Calculated properties

We ran r2SCAN on cubic Ca2HfSnO6 in Fm-3m, cubic (under 4.5 GPa) and found that its cell parameter a is 8.025 angstrom, its D_calc is 6.084 g/cc and its average nearest-neighbor distance is 2.169 angstrom.